r2SCAN+rVV10 predicts that the reaction O-Si(OEt)3* + N2H4 → O-Si(OEt)2(NHNH2)* + EtOH (co-reactant's ligand exchange; following O-H* + Si(OEt)4 → O-Si(OEt)3* + EtOH; the grafted Si is bonded to one O of the surface) on α-cristobalite SiO2(101) with 4.9 single silanols per nm² (1.63 nm² cell) (remark: charges from the smooth valence density) has a QTAIM charge on the reacting Si atom at the transition state of 3.19 e and a QTAIM charge on the reacting N atom at the transition state of -1.12 e.